Calculated properties

The (010) face of TiCoAl (Cmcm) (film thickness 10.4 Å) was studied in r2SCAN, where its mean distance to the nearest neighbour equals 2.466 Å, its distance between the film's outermost nuclei equals 8.240 Å and its shortest distance between two atoms equals 2.420 Å.